First-principles data

1. Nb3C3Sb (space group P4mm): r2SCAN meta-GGA ΔE_f 0.15 eV atom⁻¹
2. WCo3N5 (space group P31m): r2SCAN meta-GGA ΔE_f 0.11 eV atom⁻¹
3. TiAg5S4 (space group P-1): r²SCAN+rVV10 ΔE_f -0.42 eV atom⁻¹
4. scrutinyite-type SnO2: r²SCAN+rVV10 ΔE_f -1.94 eV atom⁻¹; vs experiment: SnO2 (tetragonal, P42/mnm): formation enthalpy -580.7 kJ/mol, or -2.006 eV/atom (298 K)
5. Zr2CO2 (space group P21/m): r²SCAN+rVV10 ΔE_f -2.62 eV atom⁻¹
6. InGe2 (space group R-3m): r2SCAN meta-GGA ΔE_f 0.01 eV atom⁻¹
7. Bi4Zn3Ba3 (space group R-3m): r2SCAN meta-GGA ΔE_f -0.54 eV atom⁻¹
8. YMoSe3 (space group P-1): r²SCAN+rVV10 ΔE_f -1.28 eV atom⁻¹
9. RuCrO4 (space group I41md): HSE06 hybrid DFT ΔE_f -1.49 eV atom⁻¹
10. SnAu2O4 (space group I-4m2): r²SCAN+rVV10 ΔE_f -0.66 eV atom⁻¹
11. FeTaSi (space group Pnma): r2SCAN meta-GGA ΔE_f -0.53 eV atom⁻¹
12. Mg2V3S5 (space group P-3m1): r2SCAN meta-GGA ΔE_f -1.43 eV atom⁻¹
13. Ru2Ti (space group P63/mmc): r2SCAN meta-GGA ΔE_f -0.23 eV atom⁻¹
14. ZrMn3Si8B48 (space group Pm): r2SCAN meta-GGA ΔE_f -0.08 eV atom⁻¹
15. BeMn3O4 (space group I-42m): HSE06 hybrid DFT ΔE_f -2.10 eV atom⁻¹
16. Li3Te2 (space group C2): r2SCAN meta-GGA ΔE_f -1.07 eV atom⁻¹
17. KCN (space group P4/mmm): r2SCAN meta-GGA ΔE_f -0.29 eV atom⁻¹; vs experiment: KCN (Fm-3m): formation enthalpy -113 kJ/mol, or -0.39 eV/atom (298 K)
18. Cu3O2 (space group I41/amd): r²SCAN+U ΔE_f -0.58 eV atom⁻¹
19. PdOsLu (space group P-1): r2SCAN meta-GGA ΔE_f -0.59 eV atom⁻¹
20. BiLaO2 (space group P-1): r²SCAN+rVV10 ΔE_f -2.59 eV atom⁻¹
21. Sn2Fe4NbZr (space group P4/mmm): rev-vdW-DF2 ΔE_f -0.19 eV atom⁻¹
22. Cu2CoScO5 (space group Cc): r²SCAN+U ΔE_f -1.70 eV atom⁻¹
23. Hf2NaBO6 (space group P21/c): r2SCAN meta-GGA ΔE_f -3.22 eV atom⁻¹
24. Pd2Fe (space group Fddd): r2SCAN meta-GGA ΔE_f -0.11 eV atom⁻¹
25. K5BaNb6O18 (space group P-3m1): r2SCAN meta-GGA ΔE_f -2.85 eV atom⁻¹
26. YCoTiI7 (space group C2/m): r²SCAN+U+rVV10 ΔE_f -1.02 eV atom⁻¹
27. In2Cu3Sb4 (space group Pbca): r²SCAN+rVV10 ΔE_f 0.07 eV atom⁻¹
28. SrSb2Te4 (space group R-3m): r2SCAN meta-GGA ΔE_f -0.61 eV atom⁻¹
29. SnAlInO5 (space group Pbam): r²SCAN+rVV10 ΔE_f -2.19 eV atom⁻¹
30. Cu3PdSbSe5 (space group P3m1): r²SCAN+rVV10 ΔE_f -0.16 eV atom⁻¹
31. hexagonal InMnO3 (space group P63cm): r²SCAN+U ΔE_f -1.98 eV atom⁻¹
32. IrCoMn6 (space group I4/mmm): r2SCAN meta-GGA ΔE_f -0.22 eV atom⁻¹